First-principles data

1. amorphous SiO2/HfO2 with an oxide layer of 75% Gd and 25% La: r2SCAN (remark: a learned potential made the glass) threshold shift -0.603 V, added thickness 2.72 Å, energy per cation from its crystalline oxide -0.245 eV
2. amorphous SiO2/HfO2 stack with an oxide layer whose cations are 75% germanium and 25% tin: r2SCAN (remark: a learned potential made the glass) threshold shift -0.062 V, added thickness 2.72 Å, energy per cation from its crystalline oxide 0.444 eV
3. amorphous SiO2/HfO2 stack with an oxide layer whose cations are 75% scandium and 25% gadolinium: r2SCAN (remark: a learned potential made the glass) threshold shift -0.302 V, added thickness 2.24 Å, energy per cation from its crystalline oxide 0.134 eV
4. amorphous SiO2/HfO2 stack with an oxide layer whose cations are 50% lutetium and 50% magnesium: r2SCAN (remark: a learned potential made the glass) threshold shift -0.289 V, added thickness 1.99 Å, energy per cation from its crystalline oxide 0.167 eV